| Formula | Symmetry | System | Method | Result |
|---|---|---|---|---|
| β-lithium aluminide | - | -3% uniaxial strain along [111] | PW91 | ρλ along the c-axis 57.50 10⁻¹⁶ Ω m²; strain-induced change in total energy 5.405 meV per atom; σ (uniaxial, tension positive) -3.912 GPa |
| hexagonal Ni3AgIn2 | P-6m2 | - | DFT (r2SCAN) | ρλ along the c-axis 11.53 10⁻¹⁶ Ω m² |
| trigonal W2Ta | P-3m1 | - | DFT (r2SCAN) | ρλ along the c-axis 9.091 10⁻¹⁶ Ω m² |
| trigonal LaAl2Ge2 | P-3m1 | -1% uniaxial strain along [0001] | DFT-PBEsol | ρλ along the c-axis 63.30 10⁻¹⁶ Ω m²; strain-induced change in total energy 0.501 meV per atom; σ (uniaxial, tension positive) -0.869 GPa |
| tetragonal ditantalum silicide (Ta2Si) | I4/mcm | - | DFT-PBEsol | ρλ along the c-axis 16.11 10⁻¹⁶ Ω m² |
| hexagonal AuLi | P6_3/mmc | - | DFT-PBEsol | ρλ along the c-axis 7.811 10⁻¹⁶ Ω m² |
| trigonal ZrNb2C3 | P-3m1 | - | DFT-PBEsol | ρλ along the c-axis 11.48 10⁻¹⁶ Ω m² |
| WMoC | I-4m2 | - | DFT (r2SCAN) | ρλ along the c-axis 12.64 10⁻¹⁶ Ω m² |
| hexagonal close-packed lutetium | - | - | DFT-PBEsol | ρλ along the c-axis 5.854 10⁻¹⁶ Ω m² |
| hexagonal tantalum phosphide (TaP) | P6_3/mmc | on the lattice of VP | DFT (r2SCAN) | ρλ along the c-axis 13.50 10⁻¹⁶ Ω m² |
| CaCu5-type YCu5 | - | - | DFT-PBEsol | ρλ along the c-axis 6.261 10⁻¹⁶ Ω m² |
| Mo2ZrCN2 | P3m1 | on the lattice of Hf2ZrCN2 | DFT-PBEsol | ρλ along the c-axis 19.59 10⁻¹⁶ Ω m² |